First-principles data

When a Zn atom (bonded to 5 O; to 4 O without the defect; 3.63 Å from the defect) at interstitial H (charge -1; as H on metal; nearest metals Zn at 1.7 Å, Ga at 1.8 Å, Zn at 2.2 Å, Ga at 2.9 Å and Ga at 3.1 Å) in amorphous InGaZnO4 of low density (5.53 g/cm³) is calculated with r2SCAN (remark: not checked against measurements; a learned potential made the glass; usually not the lowest form at this charge; without the cell's charged background, about 0.2 eV higher per unit of positive charge; with the core hole its sign may differ), the initial-state Zn 1s binding-energy shift (relative to its element's mean in the defect-free film) is 0.00 eV and the initial-state Zn 1s binding-energy shift (relative to the same atom without the defect) is -0.14 eV.